DFT results

Within r2SCAN+U, CeAl2PuO6 [C2] is found to have a cell volume per atom of 10.7 Å^3/atom. Within r2SCAN+rVV10, the 121Sb Mössbauer spectrum of Cs3Sb2I6Cl3 [P-3m1] is found to have a Sb Mössbauer isomer shift with respect to InSb of -8.23 mm/s, a Sb quadrupole interaction eQV_zz of 2.01 mm/s, a zz component of the Sb electric-field-gradient tensor in its principal axis system of -4.59 ×10²¹ V/m² and an EFG asymmetry parameter η at the Sb site of 0.00. Within DFT (r2SCAN), Zn2Ge3O8 [P4332] is found to have an energy offset between the first and second valence bands of 0.00 eV. Ti2OsPtSb2 [I-42d] was studied in r2SCAN with spin–orbit coupling, where its r²SCAN bandgap including SOC equals 0.94 eV. Y(TeO3)F [P21/m] was studied in r2SCAN shifted to the HSE06 gap, where its refractive index at 589 nm nearly parallel to a* equals 1.69, its RI at 589 nm (along b) equals 1.81 and its n at 589 nm along the indicatrix axis 5° from the crystallographic c axis equals 1.88. Within DFT (r2SCAN), CaSc3Pt4 [P4/mmm] is found to have a density of states at the Fermi energy of 0.49 per eV per atom. FrTlF2 [C2/m] was studied in r2SCAN with spin–orbit coupling, where its VB spin splitting equals 0.00 meV, its valence-band linear Rashba/Dresselhaus spin-splitting coefficient equals 0.00 eV Å, its spin splitting of the conduction band equals 0.00 meV and its SOC-induced spin-splitting parameter α (conduction band) equals 0.00 eV Å. Within r2SCAN+rVV10, Y5GaSe5 [C2/m] is found to have an imaginary part of the dielectric constant due to interband transitions at 3 eV of 6.1 and an imaginary part of the dielectric constant due to interband transitions at 5 eV of 6.2. TaAgZn2 [P4/mmm] was studied in DFT (r2SCAN), where its elastic constant C11 equals 247 GPa, its elastic constant C12 equals 77.4 GPa, its elastic constant C13 equals 107 GPa, its elastic constant C33 equals 166 GPa, its elastic constant C44 equals 86.9 GPa and its elastic constant C66 equals 25.3 GPa. Within hybrid DFT (HSE06), K2PbSnO4 [Pmn21] is found to have a computed direct band gap of 3.73 eV, a computed E_g^SOC of 3.55 eV and a computed SOC-corrected minimum direct gap of 3.58 eV. Within DFT (r2SCAN), Li2SrGeO2S2 [C2] is found to have a zz component of the Li electric-field-gradient tensor in its principal axis system of -0.30 ×10²¹ V/m², an EFG asymmetry parameter η at the Li site of 0.71, a magnitude of e²qQ/h at the Li site of 0.291 MHz, a max. NQR freq. (Li) of 0.157 MHz, a zz component of the Sr electric-field-gradient tensor in its principal axis system of -9.87 ×10²¹ V/m² and an EFG asymmetry parameter η at the Sr site of 0.33. MgHfRuPt [F-43m] was studied in DFT (r2SCAN), where its elastic constant C11 equals 294 GPa, its elastic constant C12 equals 122 GPa and its elastic constant C44 equals 94.2 GPa. Within r2SCAN+rVV10, La2MgSb4 [P-4m2] is found to have a bulk resistivity times mean free path along the axis where the product is largest of 866 ×10⁻¹⁶ Ω m². MnZrS3 [P21/m] was studied in DFT (r2SCAN), where its effective electron mass in the b direction equals 0.59 m_e, its effective mass of electrons at an angle of 19° to [101] equals 0.77 m_e and its effective mass of electrons at an angle of 18° to [10−1] equals 2.1 m_e. Within DFT (r2SCAN), YRu4Sn6 [I-42m] is found to have a density of states at the Fermi level with spin-orbit coupling of 0.64 per eV per atom. Within DFT (r2SCAN), Ta2VPt [Ama2] is found to have an average atomic basin volume of tantalum from Bader analysis of 15.3 Å³, an average atomic basin volume of vanadium from Bader analysis of 11.2 Å³ and an average atomic basin volume of platinum from Bader analysis of 22.9 Å³. LiCa2CuH6 [Fm-3m] was studied in r2SCAN shifted to the HSE06 gap, where its long-wavelength refractive index equals 2.56, its clamped-ion dielectric permittivity ε(∞) equals 6.53, its refractive index at a wavelength of 589 nm equals 3.03, its photon energy at which the direct absorption coefficient reaches 1 μm⁻¹ equals 1.72 eV, its computed absorption onset relative to the band gap equals 0.72 eV and its photon energy at which the direct absorption coefficient reaches 10 μm⁻¹ equals 2.33 eV. BaIrZn2Ga [P4/mmm] was studied in DFT (r2SCAN), where its shear modulus μ equals 37.2 GPa, its Young's modulus equals 96.9 GPa, its Poisson coefficient equals 0.30, its density equals 7.66 g/cm^3, its bulk modulus equals 81.1 GPa and its elastic anisotropy (universal index) equals 6.3. FeAlO(PO4) [P21/c] was studied in r2SCAN+U, where its zz component of the Fe electric-field-gradient tensor in its principal axis system equals 14.9 ×10²¹ V/m², its EFG asymmetry parameter η at the Fe site equals 0.37, its zz component of the Al electric-field-gradient tensor in its principal axis system equals 1.27 ×10²¹ V/m², its EFG asymmetry parameter η at the Al site equals 0.49, its magnitude of e²qQ/h at the Al site equals 4.52 MHz and its max. NQR freq. (Al) equals 1.30 MHz. Within DFT (r2SCAN), Sr2PtAuAl4 [Amm2] is found to have an elastic constant C44 of 26.6 GPa, an elastic constant C55 of 30.6 GPa and an elastic constant C66 of 63.7 GPa. Within DFT (r2SCAN), La6Ru2RhAu [R3] is found to have a plasma energy of 2.26 eV, a Fermi-surface rms average of v_F of 3.36 ×10⁵ m/s, a product of resistivity and mean free path of 34.0 ×10⁻¹⁶ Ω m², a lowest plasma frequency ω_p of 2.13 eV, a max. plasma freq. of 2.50 eV and a ρλ product along the best axis of 28.3 ×10⁻¹⁶ Ω m². Tl3SeAt [R-3m] was studied in r2SCAN+rVV10, where its computed band gap E_g equals 1.16 eV. SrRhZn2 [R-3m] was studied in DFT (r2SCAN), where its wavelength at the reflectance minimum equals 440 nm and its reflectance at the dip minimum equals 55 %. C13H14N2O6 [P1] was studied in r2SCAN+rVV10 shifted to the HSE06 gap, where its long-wavelength refractive index equals 1.85, its clamped-ion dielectric permittivity ε(∞) equals 3.43, its refractive index at a wavelength of 589 nm equals 2.17, its long-wavelength birefringence equals 0.640, its birefringence at 589 nm equals 1.269 and its photon energy at which the direct absorption coefficient reaches 1 μm⁻¹ equals 2.40 eV.